DFT results

1. amorphous SiO2 with 4.1 × 10¹⁴ OH groups/cm², reaction O-H* + O-SnMe3* → (O)2SnMe2* + CH4 (later ligand exchange; following O-H* + SnMe4 → O-SnMe3* + CH4; the grafted Sn is bonded to one O of the surface), A_cell = 1.45 nm²: transition-state theory on HSE06-D3(BJ)//r2SCAN+rVV10 (remark: r2SCAN+rVV10 missed its lab check on barriers; may be largely strain; one patch of a glass that a learned potential made) decimal log of the per-second rate constant for surmounting the reaction barrier at 100 °C -7.8, decimal log of the per-second rate constant for surmounting the reaction barrier at 200 °C -3.8, decimal log of the per-second rate constant for surmounting the reaction barrier at 300 °C -1.2, decimal log of the per-second rate constant for surmounting the reaction barrier at 400 °C 0.6